Computed values

1. AlBNAs (R3m), at 0.5 GPa: LDA DOS within ~0.2 eV of EF 0.146 states/eV per atom
2. MgCoSn2H6 (Amm2): PBEsol DOS within ~0.2 eV of EF 0.224 states/eV per atom
3. MgLa2Ge2 (P4/mbm), ε_[110] = -1%, uniaxial: PBEsol DOS within ~0.2 eV of EF 0.386 states/eV per atom, E_strained − E_unstrained 0.909 meV atom⁻¹, σ (uniaxial, tension positive) -1.043 GPa
4. Ti2AgAl5 (P2): PBEsol DOS within ~0.2 eV of EF 0.647 states/eV per atom
5. AgAu2Sn (F-43m): PBEsol DOS within ~0.2 eV of EF 0.266 states/eV per atom, mean magnitude of the group velocity on the Fermi surface 9.355 10⁵ m/s
6. SnMoS4 (P3m1), at a pressure of 8 GPa: SCAN DOS within ~0.2 eV of EF 0.176 states/eV per atom
7. ZrWSi2 (Pmmm): r²SCAN+rVV10 DOS within ~0.2 eV of EF 0.514 states/eV per atom, mean magnitude of the group velocity on the Fermi surface 5.874 10⁵ m/s
8. LiAu2 (P-3m1): PBEsol+D3(BJ) DOS within ~0.2 eV of EF 0.253 states/eV per atom, mean magnitude of the group velocity on the Fermi surface 11.95 10⁵ m/s
9. AuO2F6 (P-1), at 8 GPa: r²SCAN+D3(BJ) (remark: doubtful: the average over energy may be far from the value at the Fermi level itself, and can even change the other way) DOS within ~0.2 eV of EF 0.639 states/eV per atom
10. TaTiSi4 (Amm2): LDA DOS within ~0.2 eV of EF 0.434 states/eV per atom
11. K2MoCl6 (Fm-3m), +0.75% biaxial strain in the (111) plane: PBEsol DOS within ~0.2 eV of EF 0.550 states/eV per atom, degree of spin polarisation around EF 100 %, maximum site-projected spin moment 1.561 μB, E_strained − E_unstrained -0.112 meV atom⁻¹, average of the two in-plane principal stresses (tension taken as positive) 0.247 GPa
12. In5AsSb4 (P4/mmm): LDA (remark: doubtful) DOS within ~0.2 eV of EF 0.511 states/eV per atom
13. ZrVSiGe (Pmm2), at a pressure of 10 GPa: PBE DOS within ~0.2 eV of EF 0.519 states/eV per atom
14. CoFe (Cmmm), at a pressure of 8 GPa: PBEsol DOS within ~0.2 eV of EF 0.948 states/eV per atom, mean magnitude of the group velocity on the Fermi surface 3.534 10⁵ m/s, degree of spin polarisation around EF -57.81 %, maximum site-projected spin moment 2.456 μB; vs measured: CoFe (Pm-3m) at ambient pressure: ordered moment 2.9 μB (for Fe, ordered alloy, neutron diffraction and magnetometer)
15. Pb4C3Ge (P-4m2), -3% isotropic strain within the (001) plane: revPBE+D3(BJ) (remark: doubtful) DOS within ~0.2 eV of EF 0.181 states/eV per atom, E_strained − E_unstrained 11.10 meV atom⁻¹
16. TlInAsI (Fmmm): PBE (remark: doubtful) DOS within ~0.2 eV of EF 0.133 states/eV per atom
17. ZnTaSb2 (R3m): PBE DOS within ~0.2 eV of EF 0.813 states/eV per atom, mean magnitude of the group velocity on the Fermi surface 2.109 10⁵ m/s
18. hcp Al (P6_3/mmc): r2SCAN DOS within ~0.2 eV of EF 0.382 states/eV per atom, mean magnitude of the group velocity on the Fermi surface 15.22 10⁵ m/s
19. CuIn (P3m1): PBE+D3(BJ) DOS within ~0.2 eV of EF 0.364 states/eV per atom, mean magnitude of the group velocity on the Fermi surface 8.930 10⁵ m/s
20. PtNiSi2 (Pmn21), -3.6% biaxial strain in the (010) plane, other dimensions held: PBEsol DOS within ~0.2 eV of EF 0.265 states/eV per atom
21. Cd3SSe2 (P-3m1): PBEsol (remark: doubtful) DOS within ~0.2 eV of EF 0.156 states/eV per atom
22. CuScO2 (P3m1), on the lattice of CuGaO2: PBE (remark: doubtful) DOS within ~0.2 eV of EF 0.196 states/eV per atom
23. Cd3PBi (P3m1), at a pressure of 2 GPa: PBEsol DOS within ~0.2 eV of EF 0.313 states/eV per atom
24. Nb2MnB2 (P4/mbm), ferromagnetic configuration: PBEsol DOS within ~0.2 eV of EF 0.537 states/eV per atom, degree of spin polarisation around EF 29.66 %, maximum site-projected spin moment 0.455 μB
25. ReZn (Pm-3m): PW91 DOS within ~0.2 eV of EF 0.862 states/eV per atom, mean magnitude of the group velocity on the Fermi surface 5.613 10⁵ m/s
26. ZrW2 (Fd-3m), +0.75% isotropic strain within the (001) plane: r2SCAN DOS within ~0.2 eV of EF 0.424 states/eV per atom, E_strained − E_unstrained 1.991 meV atom⁻¹, average of the two in-plane principal stresses (tension taken as positive) 2.321 GPa
27. GaB3N3As (Pmm2): LAK DOS within ~0.2 eV of EF 0.130 states/eV per atom
28. TiNi3GeSi3 (Pm), +3% isotropic strain within the (001) plane: PBE DOS within ~0.2 eV of EF 0.594 states/eV per atom, E_strained − E_unstrained 10.36 meV atom⁻¹, average of the two in-plane principal stresses (tension taken as positive) 3.678 GPa
29. Ga2NP (P-3m1): vdW-DF-cx DOS within ~0.2 eV of EF 0.324 states/eV per atom, mean magnitude of the group velocity on the Fermi surface 9.167 10⁵ m/s
30. Sc2GeSi (Amm2): PBEsol DOS within ~0.2 eV of EF 0.502 states/eV per atom, mean magnitude of the group velocity on the Fermi surface 4.443 10⁵ m/s
31. Si4CGe3 (Amm2), ε_[010] = -0.5%, uniaxial: revPBE DOS within ~0.2 eV of EF 0.111 states/eV per atom
32. rock salt InTe, -0.5% isotropic strain within the (001) plane: PBE DOS within ~0.2 eV of EF 0.497 states/eV per atom, E_strained − E_unstrained 0.356 meV atom⁻¹, average of the two in-plane principal stresses (tension taken as positive) -0.358 GPa